crystal & space group & system & functional & remark & result \\
\hline
Ag5F3Br2 & C2/m & (100) surface, 20.6 Å film & r²SCAN & - & surface energy per unit area 0.42 J/m2 \\
ordered In₀.₂Al₀.₈As₀.₈Sb₀.₂ & R3m, no. 160 & (112̄0) face, t_film = 8.3 Å & HISS & - & calculated E_g^dir 2.163 eV \\
Ti₃Pd₅ & P4/mmm, no. 123 & Cr replacing Ti (CrTi) (next to 10 Pd and 4 Ti), 1 out of 12 & TM & - & substitution energy 1.76 eV \\
potassium tin tribromide (KSnBr₃) & Cmcm, no. 63 & (100) face, t_film = 8.6 Å & r²SCAN & - & CBM depth below vacuum 2.59 eV \\
V7Rh & I4/mmm & (100) surface, 4.2 Å film & r²SCAN & - & mean density of states in a window of roughly ±0.2 eV centred on E_F 1.582 states/eV per atom \\
TiNb₂Ga₄ & I4/mmm, no. 139 & (101) face, t_film = 12.6 Å & HSE06 & - & calculated band gap E_g 0.00 eV \\
Nb₄NiPt₃ & Fmm2, no. 42 & - & PBEsol & - & mean density of states in a window of roughly ±0.4 eV centred on E_F 0.873 states/eV per atom; alloy formation enthalpy from the Pmma parent compounds NbPt and NbNi 13.73 meV atom⁻¹ \\
Ni₅O₈ & C2/m, no. 12 & (100) face, t_film = 4.5 Å & PBEsol+DMFT & not the ground state & calculated band gap E_g 1.16 eV \\
LaPdCuSn2 & P4/nmm & - & r²SCAN+rVV10 & - & mean density of states in a window of roughly ±0.2 eV centred on E_F 0.400 states/eV per atom \\
Sc₅GeS₅ & C2/m, no. 12 & - & r²SCAN & - & volume per atom 19.9 A^3/atom \\
Au₇Cu₂ & P6̄2m, no. 189 & Hg replacing Au (HgAu) (12-fold site), 1 out of 21 & r²SCAN+rVV10 & doubtful: it includes the strain energy of another functional's geometry & substitution energy 0.11 eV \\
V₇W₆ & R3̄m, no. 166 & (101̄1) face, t_film = 12.6 Å & SG4 & - & mean density of states in a window of roughly ±0.2 eV centred on E_F 1.044 states/eV per atom \\
Ni₃PdPt₄Sn₄ & Cm, no. 8 & - & PBEsol & - & enthalpy of formation -0.31 eV/atom \\
ordered Sn₀.₂Si₀.₈ & I4̄m2, no. 119 & Ge replacing Si (GeSi) (site 5 of 5), 1 out of 40 & r²SCAN & - & lattice parameter a 4.002 Å; lattice parameter c 28.50 Å; mean dopant-site bond length (CN = 4) 2.435 Å; relative change in volume per atom 0.222 % \\
W₃S₄Te₂ & Cm, no. 8 & - & rVV10 & - & enthalpy of formation -0.55 eV/atom \\
TlCdAsBr₆ & P312, no. 149 & (112̄0) face, t_film = 6.9 Å & HISS+SOC & - & CBM depth below vacuum 3.58 eV \\
Sr₃Fe₂CoO₉ & P3̄m1, no. 164 & La replacing Sr (LaSr) (site 1 of 2), 1 out of 9 & PBEsol & - & mean density of states in a window of roughly ±0.4 eV centred on E_F 0.324 states/eV per atom; spin polarization around the Fermi energy -51.73 %; net spin magnetisation per cell 26.9 μB; largest local magnetic moment (spin contribution) 2.547 μB \\
Ca4O3F2 & C2/m & N substituting for O (6-fold site), 1 in 9 & HSE06 & - & lattice parameter a 11.53 Å; b lattice parameter 3.367 Å; lattice parameter c 8.657 Å; mean dopant-site bond length (CN = 6) 2.487 Å; relative change in volume per atom 1.080 % \\
HgZn₅Se₆ & P1, no. 1 & Cu replacing Zn (CuZn) (site 1 of 5), 1 out of 20 & PET-MAD-S 1.6 (machine-learned potential) & - & substitution energy 1.52 eV \\
BaGa₂Se₄ & Cccm, no. 66 & I replacing Se (ISe) (site 1 of 2), 1 out of 16 & PBEsol & - & substitution energy 1.16 eV \\
MgAg5Zn2 & I4/mcm & neutral Zn-on-Mg antisite, 32-atom cell & r²SCAN & - & mean density of states in a window of roughly ±0.4 eV centred on E_F 0.259 states/eV per atom \\
Ti₂Mo₂CN & Imm2, no. 44 & - & PBEsol & - & volume per atom 12.4 A^3/atom \\
ZnBi₂O₄ & C2/m, no. 12 & - & HSE06 & - & enthalpy of formation -1.16 eV/atom \\
HfVO₄ & Pmmm, no. 47 & (001) face, t_film = 10.0 Å & PBEsol & - & surface energy per unit area 0.63 J/m2 \\